DFT results

RPBE//rev-vdW-DF2 predicts that the conversion of surface-bound SiH4 to surface-bound SiH3 and one H adatom on Rh(111) with acac preadsorbed at an areal density of 1.9 nm⁻² (1.57 nm² cell, acac: acetylacetonate) (remark: not checked against measurements; an adsorbed state may be short-lived; it may split as it lands) has a reaction energy with each species adsorbed separately of -1.75 eV.
r2SCAN+rVV10//rev-vdW-DF2 predicts that the reaction cyclo[CH2CH2CHCHCH]* → CpH* + H* on Si-terminated PtSi(011) (axes b < a < c) (remark: not checked against measurements) has a reaction energy with each species adsorbed separately of -0.50 eV.
HSE06-D3(BJ)//r2SCAN+rVV10 gives the reaction OH* + BuSH → SBu* + H2O (BuSH = butanethiol) on NH2/OH/NH-terminated amorphous Si2N2O (1.7, 3.4 and 3.4 groups/nm², respectively) (1.18 nm² cell) (remark: not checked against measurements; its edge-sharing tetrahedra may be unusually reactive; one patch of a glass that a learned potential made; the slab has a lower form) a final-state energy with products adsorbed, relative to reactants at infinite separation of -0.53 eV, a ΔEr for non-interacting reactants going to non-interacting products of 0.13 eV and a gaseous product desorption energy of 0.66 eV.
optB88-vdW//r2SCAN+rVV10 gives the reaction [C2H3N3]* + Ru(tmm)(CO)3 → [C2H3N3]Ru(tmm)(CO)2* + CO (Ru(tmm)(CO)3 = tricarbonyl(trimethylenemethane)ruthenium) at a full inhibitor layer of 1,2,4-triazole (bound by triazole → C2H3N3*; 3.8 per nm²), less one molecule per cell, on clean (0001) facet of Ru (1.57 nm² cell) (remark: not checked against measurements; other bonds change too) a ΔEr for non-interacting reactants going to non-interacting products of -0.98 eV.
RPBE//rev-vdW-DF2 gives the reaction AlH2(CH3CH(CH3)O)* → AlH(CH3CH(CH3)O)* + H* on Al-terminated γ-TiAl(110) (remark: this method puts whole depositions too far uphill) a reaction energy with each species adsorbed separately of -0.32 eV.
rev-vdW-DF2 predicts that the reaction Ta(NH2)I2* → TaI2* + NH2* on N-terminated ε-TaN(10-11) (remark: this method puts whole depositions too far uphill) has a reaction energy with each species adsorbed separately of -0.45 eV.
ωB97M-V//r2SCAN+rVV10 with a CCSD(T) cluster correction gives the reaction SiHSiH3(g) + H* → SiH2(SiH3)* (insertion in a surface bond) at a surface Si atom on H-covered Si(001)-2×1 (2.36 nm² cell) (remark: not checked against measurements; a structure isn't fully relaxed) an E_rxn (product vs. separated reactants) of -2.87 eV.
PBE0-D3(BJ) on r2SCAN+rVV10 geometries predicts that the reaction B-O + HF → B-F + H-O of one molecule with one B-O bond in Si30B8O72 glass (a borosilicate with cation ratio B:Si = 4:15) (at one 1.38 Å bond picked for a low product, with the attacked B bonded to 3 O, and the leaving O to 2 B at an angle of 130° to the bond) (remark: the same calculation in r2SCAN+rVV10 missed its lab check on reaction energies; the glass is a bond-switching model) has a net reaction energy E_rxn (reference: molecule in vacuum and empty glass matrix, negative values favorable) of -0.92 eV.
r2SCAN+rVV10 predicts that the reaction [C4H4N]* + HfCl4 → Cl* + [C4H4N]HfCl3 at a full inhibitor layer of pyrrole (bound by pyrrole + OH* → C4H4N* + H2O; 3.3 per nm²), less one molecule per cell, on amorphous HfO2 with 6.7 OH/nm² (1.19 nm² cell) (remark: not checked against measurements; in the adsorbed product the ligand only bridges to the surface; one patch of a glass that a learned potential made) has a final-state energy with products adsorbed, relative to reactants at infinite separation of -1.10 eV.
optB88-vdW//rev-vdW-DF2 gives the surface reaction CH2CHCCH_ads → CH2CHCC_ads + H_ads on single-crystal Mo(321) (remark: not checked against measurements) a reaction energy with each species adsorbed separately of -0.12 eV.
RPBE//rev-vdW-DF2 gives the reaction Al(N(CH3)2)Cl* → Al(N(CH3)2)* + Cl* on Al-terminated θ-CuAl2(001) (remark: this method puts whole depositions too far uphill) a reaction energy with each species adsorbed separately of 0.49 eV.
HSE06-D3(BJ)//r2SCAN+rVV10 gives the reaction O-GaEt2* → O-GaHEt* + CH2=CH2 (β-hydride elimination; following O-H* + GaEt3 → O-GaEt2* + C2H6; the grafted Ga is bonded to one O and one OH of the surface) on low-cristobalite SiO2(101) with 4.9 single silanol groups per square nanometre (1.63 nm² cell) (remark: not checked against measurements) an energy of reaction to the separated products of 1.85 eV, an E_rxn to the isolated products, best site sampled of 1.47 eV, an energy of reaction to the adsorbed products (desorption not included) of 1.39 eV and a ΔE_des of the gaseous product of 0.46 eV.